Q: What does rev-vdW-DF2 give for N2 adsorbed on Rh(111) precovered with 6.0 Cl per nm² (1.01 nm² cell)?
A: The minimum adsorbate–surface N–Rh distance is 1.93 angstrom and the intra-adsorbate N–N bond length is 1.12 angstrom.